First-principles data

r²SCAN predicts that AuAg4 (space group R-3m, #166) has an a-axis length of 2.888 Å, a lattice parameter c of 35.94 Å, a calculated density of 12.06 g/cm³, a ⟨dNN⟩ of 2.888 Å and a shortest interatomic distance of 2.888 Å.
PBEsol gives gold on the nickel site in NiAl2O4 (nickel aluminate) (space group I4_1/amd, #141) (site fraction 1/4) an a-axis length of 5.758 Å, a lattice parameter c of 8.186 Å, a mean dopant-site bond length (CN = 4) of 2.121 Å and a change in cell volume per atom of 3.323 %.
r²SCAN predicts that niobium on the silver site in orthorhombic silver aluminate (site fraction 1/8) has an a-axis length of 5.343 Å, a lattice parameter b of 7.067 Å, a lattice parameter c of 5.420 Å, a mean dopant-site bond length (CN = 4) of 2.254 Å and a change in cell volume per atom of 0.482 %.
r²SCAN predicts that MgSc5Cu6 (space group Immm) has an a-axis length of 4.554 Å, a lattice parameter b of 6.460 Å, a lattice parameter c of 13.65 Å, a calculated density of 5.214 g/cm³, a ⟨dNN⟩ of 2.762 Å and a mean nearest-neighbour (NN) distance of copper for a coordination number of 14 of 2.977 Å.
r²SCAN predicts that MgNiIn (space group Pnma, #62) has an a-axis length of 8.472 Å, a lattice parameter b of 4.326 Å, a lattice parameter c of 6.153 Å, a calculated density of 5.827 g/cm³, a ⟨dNN⟩ of 2.570 Å and a shortest interatomic distance of 2.552 Å.
r2SCAN+D3(BJ) predicts that Ga16RhSe15 (space group P3m1, #156) has an a-axis length of 7.522 Å and a lattice parameter c of 15.45 Å.
r²SCAN gives Zn3STe2 (space group C222) an a-axis length of 4.226 Å, a lattice parameter b of 7.016 Å and a lattice parameter c of 9.341 Å.
r²SCAN predicts that Zr substituting for In in delafossite AgInO2 (space group R-3m) (1 in 7) has an a-axis length of 3.293 Å, a lattice parameter c of 19.12 Å, a mean dopant-site bond length (CN = 6) of 2.122 Å and a change in cell volume per atom of 1.444 %.
r²SCAN gives Zr3Co2In3 (space group P31m, #157) an a-axis length of 7.257 Å and a lattice parameter c of 3.297 Å.
r²SCAN predicts that Rh2CuAl8 (space group C2/m, #12) has an a-axis length of 6.953 Å, a lattice parameter b of 13.53 Å and a lattice parameter c of 4.709 Å.
r²SCAN gives tellurium on the selenium site (2-fold site) in Ga5P3Se3 (space group Pm, #6) (site fraction 1/9) an a-axis length of 3.865 Å, a lattice parameter b of 11.68 Å, a lattice parameter c of 5.524 Å, a mean dopant-site bond length (CN = 2) of 2.524 Å and a change in cell volume per atom of 1.299 %.
HSE06 predicts that Tl substituting for Cs in Cs2SrF4 (space group I4/mmm) (1 in 10) has an a-axis length of 4.761 Å, a lattice parameter c of 14.94 Å, a ⟨dNN⟩ at the dopant site of 2.542 Å and a change in cell volume per atom of -0.735 %.